Ni4In2Sn5Bi (space group P-42m) | DFT (LDA) (remark: doubtful: it includes the strain energy of another functional's geometry) | energy of mixing from Ni2InSn3 and Ni2InBi3 in the P42/mcm structure: 18.51 meV/atom